Simulation summary

formula	space group	system	functional	calculated band gap [eV]	observed
rhombohedral Li2HfMoO6	R3, no. 146	-	GW (G0W0 from PBE)	3.93	-
zinc blende AlP	-	under biaxial strain of +2.4% in the (110) plane, other dimensions fixed	DFT-HSE06	2.31	unstrained AlP (F-43m): band gap = 2.52 eV (0 K, indirect)
SnGe3Si2N8	Pm	+3% biaxial strain in the (001) plane, other dimensions held	HSE06@PBE	3.04	-
monoclinic NbVO5	Cm, no. 8	-	DFT-PBEsol	1.60	-
CuAu-I Ga0.5Al0.5As	-	-	DFT-HSE06	1.70	-
orthorhombic Ba3HfTi2O9	Pmm2, no. 25	ε_[010] = +1.6%, uniaxial	DFT-PBEsol	2.07	-
orthorhombic ZnSnO2	Imma, no. 74	-	HSE06@PBE	2.11	-
monoclinic ordered Mg0.125Cd0.5Zn0.375O	Pm, no. 6	-	HSE06@PBE	1.80	-
trigonal Sn4C9Si3	P3m1, no. 156	under 8 GPa	rev-vdW-DF2	0.00	-
SbAlSe2Te	R3m	-	DFT (LDA)	0.20	-
orthorhombic Mg2Cd3ZnTe6	C222, no. 21	ε_[100] = +0.5%, uniaxial	HSE06@PBE	1.98	-
monoclinic GeSi2N4	P2_1/m, no. 11	-	HSE06@PBE	5.00	-